Calculated properties

ScCrC2 in P63/mmc / r2SCAN+rVV10 / density 4.86 g/cm³ / energy above competing phases -8 meV/atom / cohesive energy 6.26 eV/atom / states at Fermi level 0.36 per eV per atom
sodium tungsten oxide NaWO3 in Pm-3m, No. 221 / r²SCAN / net magnetic moment 0.00 μB per atom
chalcopyrite ZnSiAs2 / r²SCAN / bulk modulus 77 GPa
TlBiTe2(10-14)/SnO2(100) interface / r2SCAN+rVV10 / work of separation 0.775 J/m² / shortest distance across 2.29 Å / interface dipole -1.76 eV
trigonal Si3N4(10-10)/SnSb2Te4(0001) / r2SCAN+rVV10 with HSE06 band edges / valence offset (film less substrate) -2.01 eV / conduction offset (film less substrate) 3.91 eV
Se(10-10)/AlSb(111)A interface, fit 2 / r2SCAN+rVV10 / work of separation 0.999 J/m² / shortest distance across 2.37 Å / interface dipole -0.0443 eV
PbS(111)/SrZn2P2(0001) interface / r2SCAN+rVV10 / work of separation 0.500 J/m² / shortest distance across 2.45 Å / interface dipole -0.843 eV
Fm-3m Pt(111) on Immm Sr2PdO3(001), fit 2 / r2SCAN+rVV10 / shortest distance across 2.25 Å / interface dipole 2.88 eV
Ag(111)/Tb2O2Te(101) interface, fit 4 / r2SCAN+rVV10 / shortest distance across 2.61 Å / interface dipole 1.99 eV
Cu(111)/InAs(110) interface, fit 2 / r2SCAN+rVV10 (remark: this method failed a lab check: work of separation) / work of separation 1.53 J/m²
Hg0.3125Cd0.6875Se/Hg0.1875Zn0.8125Se0.0625Te0.9375 on CdSe0.75Te0.25(110) / HSE06 + SOC / electron barrier from the first layer into the second 1.08 eV / hole barrier from the first layer into the second -0.540 eV / calculated first layer's gap 0.724 eV / calculated second layer's gap 1.27 eV
Zn0.875Cd0.125Se/Zn0.75Mg0.25S0.5Se0.5 on Zn0.875Cd0.125Se(001) / HSE06 + SOC / electron barrier from the first layer into the second 0.269 eV / hole barrier from the first layer into the second 0.421 eV / calculated first layer's gap 2.14 eV / calculated second layer's gap 2.83 eV
Bi2OS2(001)/InSb(100) interface, fit 2 / r2SCAN+rVV10 / work of separation 0.397 J/m² / shortest distance across 2.74 Å / interface dipole -0.388 eV
PbSe(100)/BaAl2O4(0001) interface, fit 2 / r2SCAN+rVV10 / work of separation 0.954 J/m² / shortest distance across 2.44 Å / interface dipole 0.457 eV
Tb(10-10)/Ga2AsP(001) [zincblende (100)] interface / r2SCAN+rVV10 / shortest distance across 2.76 Å / interface dipole -0.719 eV
ZnTe(100)/ZnIn2Te4(100), fit 2 / r2SCAN+rVV10 with HSE06 band edges / valence offset (film less substrate) 0.0457 eV / conduction offset (film less substrate) 0.633 eV